Simulation summary

DFT (PBEsol) gives SnReSe4 (tin rhenium selenide) (No. 10) a magnetization M of 0.12 μ_B/atom.
Experimentally, Pd (Fm-3m) has a shear modulus of 48.3 GPa, a Young's modulus of 112 GPa (in tension), a C11 of 227.1 GPa (single crystal, 300 K) and a C12 of 175.2 GPa (280 K). r2SCAN meta-GGA predicts that Pd (Fm-3m) has a density of states N(E) averaged over approximately EF ± 0.2 eV of 2.060 states/eV per atom, a mean carrier speed at the Fermi energy of 2.913 10⁵ m/s, a Hill shear modulus of 41.31 GPa, a Young's modulus (Voigt–Reuss–Hill average) of 115.4 GPa, a single-crystal elastic constant C11 of 215.1 GPa and a single-crystal elastic constant C12 of 170.9 GPa.
PBE0@PBE gives Li4SiO4 (No. 63) a theoretical smallest direct gap of 8.008 eV.
PET-OMat-S (machine-learned potential) predicts that the Pd-Ag-Cu compound Pd3Ag2Cu7 (No. 115) has a formation enthalpy of -0.06 eV atom⁻¹.
When Te (P3121) is measured, the electron mass is 0.08 m_e. DFT (PBE) predicts that trigonal Te (No. 152) (remark: doubtful: the gap is so narrow that the bands may be inverted) has a conduction-band effective mass of 0.05 m0.
DFT (PBEsol) predicts that the Au-Cu-Sn compound AuCuSn2 (No. 44) (+2% biaxial strain in the (010) plane) has a density of states N(E) averaged over approximately EF ± 0.4 eV of 0.363 states/eV per atom, a strain energy of 7.744 meV/atom and a mean biaxial stress (tension positive) of 2.966 GPa.
PET-MAD-S 1.6 (machine-learned potential) predicts that TaNbC2 (tantalum niobium carbide) (No. 187) (-1.5% biaxial strain in the (0001) plane) has a strain energy of 7.701 meV/atom and a mean biaxial stress (tension positive) of -7.166 GPa.
RPBE gives Ag2IBr (No. 123) (remark: doubtful) a density of states N(E) averaged over approximately EF ± 0.2 eV of 0.041 states/eV per atom.
Measurements on GaSb (F-43m) find a hardness of 450 kgf/mm² (zincblende), a longitudinal speed of sound of 4.26 km/s (298 K), a transverse speed of sound of 2.52 km/s and a Debye temperature of 266 K (referred to 0 K). DFT (PBEsol) predicts that cubic GaSb has an empirical-model Hv of 4.582 GPa, a longitudinal sound velocity vl (polycrystalline) of 4.043 km s⁻¹, a polycrystalline transverse sound velocity of 2.335 km s⁻¹ and a Debye temperature derived from elastic moduli of 252.5 K.
DFT-LDA predicts that ZrTiN2O (Cc) (-1% biaxial strain in the (001) plane) has a conduction-band effective mass of 1.23 m0.
DFT (PBEsol) gives a 2D slab of VHfSe2Te2 (-2% uniaxial strain along a shortest lattice vector) a density of states N(E) averaged over approximately EF ± 0.2 eV of 0.505 states/eV per atom, a spin polarisation near the Fermi level of 62.78 % and a maximum local spin moment of 1.421 μB.
HSE06@PBE predicts that GaTlSeTe (No. 69) (+1.6% uniaxial strain along [100], other dimensions held) (remark: doubtful: the k-points may have missed a band edge, or a crossing of bands) has a theoretical bandgap of 0.70 eV.
PET-OMat-S (machine-learned potential) predicts that Co4Ge7Si (No. 5) (+0.75% uniaxial strain along [100]) has a mean atomic volume of 14.4 A^3/atom.
r2SCAN meta-GGA gives SnCdCu2Te2S2 (No. 42) (+1% biaxial strain in the (001) plane) (remark: doubtful: the gap is so narrow that the bands may be crossed or inverted) a theoretical smallest direct gap of 0.046 eV.
PET-OMat-S (machine-learned potential) predicts that the Ir-Cu-Al compound IrCuAl (No. 216) has a longitudinal sound velocity vl (polycrystalline) of 4.004 km s⁻¹, a polycrystalline transverse sound velocity of 0.564 km s⁻¹ and a Debye temperature derived from elastic moduli of 77.37 K.
DFT (PBEsol) gives Pb2FeH6 (lead iron hydride) (No. 225) a theoretical bandgap of 0.72 eV.
DFT (PBEsol) gives Zr2V3N5 (zirconium vanadium nitride) (No. 166) a magnetization M of 0.00 μ_B/atom.
DFT (PBE) predicts that WSe3 (tungsten selenide) (No. 113) has a conduction-band effective mass of 2.53 m0.
SevenNet-0 (machine-learned potential) gives δ-WN (P-6m2) (-1.6% uniaxial strain along [1-100]) a min. optical phonon freq. at Γ (imag. as negative) of 301.3 cm^-1.
DFT (PBE) gives SrMg2P2 (strontium magnesium phosphide) (No. 164) a theoretical bandgap of 1.46 eV.
DFT (PBE) predicts that Sr2HfSnO6 (strontium hafnium tin oxide) (No. 87) (-2% uniaxial strain along [110]) has a mean atomic volume of 13.7 A^3/atom.
GLLB-SC gives Sr2HfZrO6 (strontium hafnium zirconium oxide) (No. 87) (-0.5% biaxial strain in the (001) plane) a theoretical bandgap of 6.91 eV.
TPSS gives a 2D slab of GeO an E_vac − E_VBM of 5.71 eV.
DFT (PBE) gives alpha-WO3 (No. 130) (remark: doubtful: it includes the strain energy of another functional's geometry) an energy difference ΔE with respect to the P21/c phase of 2.21 meV/atom.
RPBE predicts that the Ca-Cd compound CaCd (No. 221) (on the lattice of SrCd) (remark: without LO-TO splitting) has an ω_max(Γ) of 93 cm^-1.
DFT (PBEsol) gives Ir2GeSi (No. 31) a density of states N(E) averaged over approximately EF ± 0.2 eV of 0.469 states/eV per atom.
r2SCAN meta-GGA predicts that a sheet of WS2 (+0.5% uniaxial strain along a shortest lattice vector) has a theoretical smallest direct gap of 1.899 eV.
SCAN predicts that Ta3NbO10 (Pmm2) has a hole effective mass (harmonic mean over directions) of 1.834 m0.
DFT (PBEsol) gives CuBeN (copper beryllium nitride) (No. 14) a min. optical phonon freq. at Γ (imag. as negative) of 73.75 cm^-1.
DFT (PBE) predicts that the Ta-Ga-Al compound Ta2GaAl (No. 47) (remark: doubtful: it includes the strain energy of another functional's geometry) has a formation enthalpy of -0.15 eV atom⁻¹.
DFT (PBEsol) gives Pb4Mg2S5Se (No. 156) (remark: doubtful: it includes the strain energy of another functional's geometry) a formation enthalpy of -0.63 eV atom⁻¹.
PET-MAD-S 1.6+D3(BJ) (machine-learned potential) gives WSSe (No. 8) (-1.6% biaxial strain in the (100) plane) a mean atomic volume of 18.8 A^3/atom.